BiY2FeO6 (space group R3) | MACE-MPA-0 (machine-learned potential) (remark: not the ground state; without LO-TO splitting) | maximum zone-center phonon frequency (no LO-TO splitting) 568 cm^-1
Ni7Al (space group I4/mmm) | SevenNet-l3i5 (machine-learned potential) (remark: without LO-TO splitting) | maximum zone-center phonon frequency (no LO-TO splitting) 312 cm^-1